Calculated properties

Task: estimate the HSEsol result for ordered Ba0.25Sr0.75Se0.25Te0.75 in Amm2 (remark: doubtful: it includes the strain energy of another functional's geometry).
Answer: energy of mixing from Ba4SeTe3 and Sr4SeTe3 in the Cmmm structure 5.115 meV/atom